Calculated properties

| formula | system | functional | remark | result |
|---|---|---|---|---|
| decomposition of *CHC to *CH and *C on I-modified Rh(111) (I adatom coverage 4.0 nm⁻²) | periodic surface cell of 1.01 square nanometres | optB88-vdW//rev-vdW-DF2 | not checked against measurements | reaction energy for separately adsorbed reactants and products -0.36 eV |
| TiCl₄_ad + H_ad → TiCl₃_ad + HCl_ad on TiSi(210) (Si-terminated, b < c < a) | - | r²SCAN+rVV10//rev-vdW-DF2 | this method puts whole depositions too far uphill | reaction energy for separately adsorbed reactants and products 1.10 eV |
| amorphous HfO₂ surface bearing 6.7 OH groups per nm² | reaction HfCl4 → HfCl3* + Cl* at a full inhibitor layer of 2,2,6,6-tetramethyl-3,5-heptanedione (enol) (bound by Hthd + OH* → C11H19O2* + H2O; 1.7 per nm²), 1.19 nm² periodic slab model | ωB97M-V//r²SCAN+rVV10 | not checked against measurements; in the adsorbed product the ligand only bridges to the surface; one patch of a glass that a learned potential made | reaction energy before product desorption, relative to the separated reactants -0.87 eV |
| the reaction Ru(CH3CH(CH2)CH3)F4* → Ru(CH3C(CH2)CH3)F4* + H* on Al-terminated RuAl(100) | - | RPBE//rev-vdW-DF2 | this method puts whole depositions too far uphill | reaction energy for separately adsorbed reactants and products -0.05 eV |